GaAg4Fe2Si (R-3m) by SevenNet-l3i5 (machine-learned potential) → E_f 0.29 eV/atom
Pd2Ir2GeSi (P3m1) by PET-OMat-S (machine-learned potential) → E_f -0.33 eV/atom